r2SCAN+rVV10 predicts that polar orthorhombic Hf₀.₅Zr₀.₅O₂ doped with 3.12% Sr (cation-site basis) with both compensating (1.56%) and uncompensated (3.12%) vacancies on the O sites (no applied stress, one SQS realization with cell contents Zr₁₆Hf₁₅SrO₆₁) has a mean Sr charge state from Bader partitioning, positive for electron loss of 1.52 e, a mean Hf charge state from Bader partitioning, positive for electron loss of 2.71 e, a mean Zr charge state from Bader partitioning, positive for electron loss of 2.56 e and a mean O charge state from Bader partitioning, positive for electron loss of -1.36 e.